Computed values

With r²SCAN, we obtain for a neutral palladium vacancy defect in Pt₂PdNi₉ (No. 123) (cell size N_atoms = 48) an electronic density of states near the Fermi level (within about 0.4 eV) of 1.075 states/eV per atom, a degree of spin polarisation around EF of -71.35 %, a total spin magnetic moment of the cell of 32.9 μB and a max. atomic spin moment ms of 0.879 μB. With r²SCAN, we obtain for a neutral zinc antisite on the palladium site (site 4 of 4) in Pd₉ZnBi₂ (No. 123) (cell size N_atoms = 24) an electronic density of states near the Fermi level (within about 0.4 eV) of 0.372 states/eV per atom. With PET-OMAD-S (machine-learned potential), we obtain for Zr substituting for V in VCr2AlB4 (Pmmm) (1 in 4) an energy of substitution of 0.64 eV. Calculations on Ti₅VPd₃ (No. 42) with r²SCAN yield a cell volume per atom of 15.6 Å³/atom. Calculations on the (110) facet of Mg₃La₄Sc (No. 123) (11.0 Å thick) with GGA-PBEsol (remark: doubtful: the cells may differ in a second way, such as a distortion that only some of them made, so their differences needn't come from the stated change) yield an E_vac − EF of 3.02 eV. Calculations on Rh₂ZnGe (No. 225) with r²SCAN+D3(BJ)-ATM yield an electronic density of states near the Fermi level (within about 0.2 eV) of 0.466 states/eV per atom and a ⟨vF⟩ of 4.274 10⁵ m/s. Calculations on Zr₂Sn₂S₇Se (No. 156) with HSE06+D3(BJ) yield a calculated largest energy gap near the Fermi level of 1.425 eV and a calculated occupied-unoccupied gap of 1.425 eV. Calculations on neutral interstitial germanium in VGeO₄ (No. 82) (cell size N_atoms = 30) with GGA-PBEsol yield an electronic density of states near the Fermi level (within about 0.4 eV) of 0.326 states/eV per atom, a degree of spin polarisation around EF of 96.46 %, a total spin magnetic moment of the cell of 7 μB and a max. atomic spin moment ms of 1.332 μB. Calculations on the (101̄0) facet of La₂PdAl₆ (No. 164) (10.5 Å thick) with r²SCAN yield an E_vac − EF of 3.01 eV. Calculations on sulfur replacing fluorine (site 4 of 5) in NaZr₂VF₁₁ (No. 12) (1-in-22 replacement) with LC-ωPBE yield a calculated occupied-unoccupied gap of 4.690 eV, a total spin magnetic moment of the cell of 5 μB and a max. atomic spin moment ms of 2.366 μB. With GGA-PBEsol, we obtain for the (112̄0) facet of MgSc₂O (No. 160) (4.8 Å thick) an electronic density of states near the Fermi level (within about 0.2 eV) of 1.191 states/eV per atom. With r²SCAN, we obtain for a neutral tantalum vacancy defect in TaFeB₄ (No. 191) (cell size N_atoms = 24) an electronic density of states near the Fermi level (within about 0.4 eV) of 0.444 states/eV per atom.